First-principles data

formula, system, functional, remark, "ΔS_subl (T = 298 K, P = 1 bar) [J/(mol K)]"
solid-to-gas transition of BiBr3, "layered structure, space group C2/m, 2 formula units per primitive cell", rev-vdW-DF2, "this method missed its lab check on differences between like compounds; probably too high, as the crystal has no thermal expansion or disorder", 182
sublimation 1/2 Mn2(C4H14NSi2)4(s) → MnC8H28N2Si4(g) (C4H14NSi2 has SMILES C[SiH](C)[N-][SiH](C)C), "molecular crystal, space group P-1, 1 formula unit per primitive cell", rev-vdW-DF2, "this method missed its lab check on differences between like compounds; probably too high, as the crystal has no thermal expansion or disorder; the crystal's bond lengths may be wrong, to judge by measurements; a very soft mode may overstate the entropy and pressure", 308
sublimation 1/2 Al2(C8H15N2)2(Et)4(s) → AlC12H25N2(g) (C8H15N2 has SMILES CCC(C)N=C1CCC[N-]1), "molecular crystal, space group P21/c, 2 formula units per primitive cell", rev-vdW-DF2, "this method missed its lab check on differences between like compounds; probably too high, as the crystal has no thermal expansion or disorder", 268
the sublimation 1/2 Mg2(C8H11N2)2(tBu)2(s) → MgC12H20N2(g) (C8H11N2 has SMILES CC(C)N=Cc1ccc[n-]1), "molecular crystal, space group P-1, 1 formula unit per primitive cell", rev-vdW-DF2, "this method missed its lab check on differences between like compounds; probably too high, as the crystal has no thermal expansion or disorder", 251